DFT results

ZnAl2CGe (P3m1) | GGA-PBE | density: 3.979 g/cm³ | mean distance to the nearest neighbour: 2.289 Å | lattice constant a: 3.322 Å | lattice constant c: 8.906 Å | mean distance from the Zn site to its 9 nearest neighbours: 3.126 Å
ordered WS0.5Se1.5 (P3m1) | PBE+D3(BJ) | density: 9.056 g/cm³ | mean distance to the nearest neighbour: 2.493 Å | lattice constant a: 3.252 Å | lattice constant c: 12.74 Å | mean distance from the W site to its 6 nearest neighbours: 2.503 Å
GaAl3In2N6 (P3m1) | GGA-PBE | density: 5.120 g/cm³ | mean distance to the nearest neighbour: 1.952 Å | lattice constant a: 3.282 Å | lattice constant c: 16.15 Å | mean distance from the In site to its first shell of neighbours: 2.098 Å
δ-Ni2Al3 | GGA-PBE | density: 4.745 g/cm³ | mean distance to the nearest neighbour: 2.446 Å | lattice constant a: 4.039 Å | lattice constant c: 4.914 Å | mean distance from the Al site to its first shell of neighbours: 2.629 Å [experiment: density = 4.76 g/cm³ (hexagonal), a = 4.04 Å (δ, hP5)]
AgCuBr2 (R-3m) | GGA-PBEsol | density: 6.732 g/cm³ | mean distance to the nearest neighbour: 2.687 Å | lattice constant a: 3.803 Å | lattice constant c: 19.57 Å | mean distance from the Br site to its 6 nearest neighbours: 2.739 Å
K4CuP2 (R-3m) | GGA-PBEsol | density: 2.063 g/cm³ | mean distance to the nearest neighbour: 2.804 Å | lattice constant a: 5.492 Å | lattice constant c: 26.06 Å | mean distance from the Cu site to its 2 nearest neighbours: 2.149 Å
ordered Zn0.5Cd0.5S (P4/mmm) | GGA-PBEsol | density: 5.585 g/cm³ | mean distance to the nearest neighbour: 2.620 Å | lattice constant a: 3.705 Å | lattice constant c: 5.240 Å | mean distance from the Zn site to its 6 nearest neighbours: 2.620 Å
RuNi (R-3m) | GGA-PBE | density: 10.61 g/cm³ | mean distance to the nearest neighbour: 2.591 Å | lattice constant a: 2.619 Å | lattice constant c: 12.62 Å | shortest distance from Ru to another atom: 2.591 Å